Task: estimate the ωB97X-D3(BJ) result for gaseous TeOBr2 (name: dibromooxotellurium).
Answer: Hirshfeld charge on Te 0.61 e, Hirshfeld charge on O -0.40 e and Hirshfeld charge q(Br) per atom -0.11 e

Task: estimate the ωB97X-D3(BJ) result for gaseous TeO2F⁻ (singlet, anion of: fluorodioxotellurium).
Answer: Hirshfeld charge on Te 0.43 e, Hirshfeld charge q(O) per atom -0.55 e and Hirshfeld charge on F -0.33 e